Computed values

rev-vdW-DF2//r²SCAN+rVV10 gives the reaction Cl(surface) + HF(g) → F(surface) + HCl(g) on Si0.5Ge0.5(100)-(2×1) surface with one Cl on each dimer atom, after F has replaced 0.8 Cl per nm² (1.23 nm² cell) (remark: r2SCAN+rVV10 missed its lab check on metals; one random arrangement of the alloy) an integral reaction energy at this coverage, averaged from zero coverage of -0.13 eV.
r²SCAN+rVV10 predicts that the reaction HCl(g) → HCl(surface, split or whole) on surface-hydroxylated bixbyite In2O3(111) (3.4 × 10¹⁴ bridging OH/cm²) after HCl uptake of 3.4 × 10¹⁴ cm⁻² (1.78 nm² cell) (remark: not checked against measurements; a rebuilt layer, which a real surface needn't reach) has an integral reaction energy at this coverage, averaged from zero coverage of -1.75 eV and an average reaction energy from 2.3 per nm² to this coverage of -1.38 eV.
RPBE//r²SCAN+rVV10 gives the reaction HI(g) → I(surface) + 1/2 H2(g) on initially bare NiAl(110), after adsorbing 1.1 I per nm² (0.92 nm² cell) (remark: r2SCAN+rVV10 missed its lab check) an integral reaction energy at this coverage, averaged from zero coverage of -1.05 eV.
r²SCAN+rVV10 gives the reaction F(g) → F(surface) on initially bare Si(100), with buckled dimers (p(2×2)), after adsorbing 6.8 F per nm² (1.18 nm² cell) (remark: this method missed its lab check on metals) an integral reaction energy at this coverage, averaged from zero coverage of -5.73 eV.
RPBE//r²SCAN+rVV10 gives the reaction F(g) → F(surface) on initially bare RuAl(110), after adsorbing 8.0 F per nm² (1.00 nm² cell) (remark: r2SCAN+rVV10 missed its lab check; a rebuilt layer, which a real surface needn't reach; r2SCAN+rVV10's magnetism here may be an artefact) an integral reaction energy at this coverage, averaged from zero coverage of -4.68 eV.
rev-vdW-DF2//r²SCAN+rVV10 predicts that the reaction Cl(g) → Cl(surface) on Al(100) slab, initially bare, with Cl surface coverage of 0.8 atoms per square nanometre (1.27 nm² cell) (remark: r2SCAN+rVV10 missed its lab check) has an integral reaction energy at this coverage, averaged from zero coverage of -3.49 eV.
(RPA+rSE)@PBEsol//r²SCAN+rVV10 predicts that the reaction HCl(g) → HCl(surface, split or whole) on amorphous HfO2 with 6.7 OH per nm², after adsorbing 1.7 HCl per nm² (1.20 nm² cell) (remark: not checked against measurements; one patch of a glass that a learned potential made; rSE may overbind here) has an integral reaction energy at this coverage, averaged from zero coverage of -1.45 eV.
r²SCAN+rVV10 predicts that the reaction H2O(g) → O(surface) + H2(g) on initially bare Ru(10-10), after adsorbing 2.2 O per nm² (0.92 nm² cell) (remark: this method missed its lab check; r2SCAN+rVV10's magnetism here may be an artefact) has an integral reaction energy at this coverage, averaged from zero coverage of -0.44 eV.